Computed values

r²SCAN predicts that In3Se2 in C2/m has a density of states within about 0.4 eV of the Fermi level of 0.248 states/eV per atom.
r²SCAN gives In2SbBi in I-42d, No. 122 an elastic constant C44 of 25.91 GPa, a Poisson's ratio (Hill average) of 0.287, a longitudinal speed of sound in a polycrystal of 3.225 km/s, a transverse speed of sound in a polycrystal of 1.762 km/s and an elastic Debye temperature of 175.7 K.
HSE predicts that RaNaSF in P4/nmm, No. 129 has a density of 5.194 g/cm³, a mean distance to the nearest neighbour of 2.750 Å, a lattice constant a of 4.402 Å, a lattice constant c of 9.899 Å and a mean distance from the Na site to its 4 nearest neighbours of 2.779 Å.
r²SCAN predicts that NaLuRuH6 in F-43m, No. 216 (applied [110]–[001] shear of +6.75%) (remark: without LO-TO splitting) has a top optical phonon of 1919 cm⁻¹.
optB88-vdW gives Co4CuAgAl2 in Cmmm, No. 65 a volume of 12.4 Å³ per atom.
GGA-PBEsol gives Rb2BiOF5 in I4mm, No. 107 a mean electron mass of 1.07 electron masses.
HSE predicts that CaRh3GaGe in P-6m2 has an elastic constant C33 of 280.4 GPa, an elastic constant C44 of 83.57 GPa, a Poisson's ratio (Hill average) of 0.282, a longitudinal speed of sound in a polycrystal of 5.521 km/s, a transverse speed of sound in a polycrystal of 3.040 km/s and an elastic Debye temperature of 391.9 K.
MACE-MPA-0 (machine-learned potential) predicts that ZrNi6Al in P4/mmm has a bulk modulus of 175 GPa.